DFT results

formula  space group  system  functional  remark  result
InKC2O6  No. 148  -0.8% biaxial strain in the (0001) plane  r²SCAN  -  theoretical smallest direct gap 4.869 eV
Li6S2Se  No. 139  -  HISS  -  theoretical band gap 4.45 eV
CuMgSr2  No. 99  -  PBEsol  -  bulk modulus 24 GPa
Al4Ni5Ta  No. 123  -  r²SCAN  without LO-TO splitting  top optical phonon 357 cm⁻¹
GaZn2La3  No. 123  -  HSE06  -  density of states within about 0.4 eV of the Fermi level 0.774 states/eV per atom
ZnCuIrSr  No. 160  -  PBEsol  -  bulk modulus 72 GPa
GaZn3ScSe6  No. 160  -  r²SCAN+D3(BJ)  -  volume 23.2 Å³ per atom
InScN2  No. 141  +1.5% biaxial strain in the (001) plane  r²SCAN  -  strain normal to the (001) plane -1.233 %
In2AsP  No. 8  -  r²SCAN+D3(BJ)  -  energy of mixing from InP and InAs in the P63mc structure 5.494 meV/atom
FeTe5  C2/m  -  PBEsol  -  volume 27.7 Å³ per atom
AuRb2Cs2I2Br  No. 65  -  optB88-vdW  doubtful: it includes the strain energy of another functional's geometry  energy of mixing from Cs2Rb2AuBr3 and Cs2Rb2AuI3 in the Cmmm structure 6.283 meV/atom
PtHgF6  R-3  -  PET-OMat-S (machine-learned potential)  -  bulk modulus 25 GPa
RuYSi  No. 187  -  PBEsol  -  bulk modulus 99 GPa
CuAuSrSi2  No. 119  -0.8% uniaxial strain along [001]  r²SCAN  -  lattice constant a 4.295 Å; lattice constant c 10.04 Å; density 7.251 g/cm³; mean distance to the nearest neighbour 2.618 Å; shortest distance from Sr to its first shell of neighbours 3.265 Å; longest distance from Sr to its first shell of neighbours 3.303 Å
YLaMg4  No. 216  -  HSEsol  -  volume 26.7 Å³ per atom
Y2CS  R3m  -1.5% biaxial strain in the (11-20) plane  HSE06  -  theoretical band gap 0.99 eV